First-principles data

- Si(110) slab with one H adsorbed on each Si atom of the top layer, reaction Si3H8 → SiH2(SiH3)* + SiH3* (opening one of the surface's Si-Si bonds), 1.25 nm² surface unit cell: r2SCAN+rVV10 (remark: not checked against measurements) reaction energy from the separated reactants to the adsorbed products, with the surface annealed 0.75 eV
- amorphous HfO2 with 6.7 OH per nm², reaction HfCl4 → HfCl3* + Cl* at a full inhibitor layer of 1,2-ethanedithiol (bound by ethanedithiol + OH* → C2H5S2* + H2O; 3.3 per nm²), less one molecule per cell,, 1.19 nm² cell: HSE06-D3(BJ)//r2SCAN+rVV10 (remark: not checked against measurements; one patch of a glass that a learned potential made; the inhibitors move aside, over an unknown barrier) energy of the adsorbed products relative to the separated reactants -1.74 eV